DFT results

Task: estimate the r2SCAN+D3(BJ)-ATM result for Sb substituting for Si in TiRuSi [Pnma] (25% Sb).
Answer: N(E) within ~0.4 eV of EF 0.527 states/eV per atom

Q: What does DFT-HSE06 give for a neutral Au vacancy (site 1 of 2) in Au4BiIn10 [P-1] (cell size N_atoms = 30)?
A: The N(E) within ~0.4 eV of EF is 0.345 states/eV per atom.